DFT results

Formula & Space group & Functional & CIE 1976 lightness & CIELAB a* (+ red, − green) & CIELAB b* & CIELAB chroma \\
\hline
Mg3IrBi & #51 & r²SCAN & 76 & 0.00 & 2 & 2 \\
Rh$_5$ZnAl$_4$ & P4/mmm, no. 123 & r²SCAN & 75 & 1 & 1 & 2 \\
Pd2PtGa & P4/mmm & r²SCAN & 84 & -2 & 3 & 4 \\
TiNbAu$_4$ & P4/mmm, no. 123 & r²SCAN & 77 & -5 & 5 & 6 \\
ZrPdZn$_2$ & Cmcm, no. 63 & r²SCAN & 79 & -2 & 3 & 3 \\
Mg$_2$Ga$_9$Al & P4/mmm, no. 123 & r²SCAN & 96 & 0.00 & 0.00 & 0.00 \\
Zr$_2$AuGa & P4/mmm, no. 123 & r²SCAN & 74 & 7 & 3 & 8 \\
LaAuBi & P6$_3$/mmc, no. 194 & r2SCAN+rVV10 & 77 & 1 & 3 & 3 \\
V$_4$Ru$_5$Ge & P4/mmm, no. 123 & r²SCAN & 81 & 1 & -2 & 2 \\
HoFe2B2 & I4/mmm & r²SCAN & 76 & -3 & 2 & 4 \\
NbNiAs & Pnma & r²SCAN & 76 & 2 & 0.00 & 2 \\
AgZn$_2$Al & Pmm2, no. 25 & r²SCAN & 91 & -1 & -1 & 1 \\
Ca$_2$AlSn & P2$_1$/m, no. 11 & r²SCAN & 73 & 2 & 1 & 2 \\
Ti$_5$Ir$_6$Cu & Immm, no. 71 & r²SCAN & 79 & 1 & -1 & 1 \\
V4Mo3Cr2 & C2/m & r²SCAN & 82 & -1 & 2 & 3 \\
Y$_2$MnAl$_3$ & P6$_3$/mmc, no. 194 & r²SCAN & 79 & 0.00 & 3 & 3 \\
YCu5Zn7 & Imm2 & r²SCAN & 87 & -2 & 13 & 13 \\
Sc$_3$HfCu$_2$ & P4mm, no. 99 & r²SCAN & 78 & -1 & 5 & 6 \\
YNi$_3$As$_2$ & P$\bar{3}$m1, no. 164 & r²SCAN & 70 & 3 & 2 & 4 \\
SnSbTe$_4$ & C2/m, no. 12 & r2SCAN+rVV10 & 84 & 0.00 & -1 & 1 \\
La$_2$Rh$_4$InGe$_3$ & P$\bar{4}$m2, no. 115 & r²SCAN & 76 & 1 & 3 & 3 \\
La3Rh2Au4 & C2/m & r²SCAN & 77 & -2 & 7 & 7 \\
Ni$_3$PtAl$_4$ & R3, no. 146 & r²SCAN & 74 & -3 & -3 & 4 \\
Rh$_6$Ga$_5$Al & Immm, no. 71 & r²SCAN & 72 & -2 & -3 & 4 \\
NdPtSb & P6$_3$mc, no. 186 & r²SCAN & 74 & 1 & 8 & 8 \\
Ta5W4Mo & P4/mmm & r²SCAN & 75 & 4 & 0.00 & 4 \\
Ti$_5$C$_4$O & C2/m, no. 12 & r²SCAN & 69 & -2 & -4 & 4 \\
LaCu$_4$Al & Cmmm, no. 65 & r²SCAN & 79 & 10 & 10 & 14 \\
Zr$_3$CN$_2$ & Immm, no. 71 & r²SCAN & 75 & 16 & 53 & 55 \\
La$_2$IrPt$_4$Ga$_3$ & P$\bar{4}$m2, no. 115 & r²SCAN & 79 & 2 & 8 & 9 \\
La$_3$YAg$_2$ & Pmc2$_1$, no. 26 & r²SCAN & 83 & -2 & 7 & 7 \\
La$_4$Pd$_5$Cu$_2$ & P2/m, no. 10 & r²SCAN & 72 & 2 & 1 & 2 \\